Calculated properties

Task: estimate the r2SCAN+rVV10 result for Fm-3m TiN(100) on Fm-3m K2PtCl6(100) (remark: this method failed a lab check: work of separation).
Answer: work of separation 1.04 J/m²